DFT-r2SCAN gives Cs2KYBr6 (space group Fm-3m) (remark: doubtful) a harmonic average of the effective mass of holes over crystal directions of 1.797 m₀.
DFT-PBEsol gives LaIr2SnSi (space group I4mm) (on the lattice of LaIr2GeSi) a calculated band gap Eg of 0.00 eV.
SevenNet-l3i5 (machine-learned potential) predicts that the Mn-Ru-Co compound Mn2Ru5Co (space group P3m1, #156) has a lowest zone-center optical phonon frequency (negative if imaginary) of 40.62 cm-1.
DFT-r2SCAN predicts that InGa3Sb3As (space group R3m) (-1% uniaxial strain along [11-20]) has an average transverse strain of 0.232 %.